Calculated properties

Formula, Symmetry, Theory, Result
TiFe2BeSi2 (titanium iron beryllium silicide), C2/m, r2SCAN, magnetic moment 0.00 μB/atom
V3NiB5 (vanadium nickel boride), Cmcm, r2SCAN, bulk modulus 283 GPa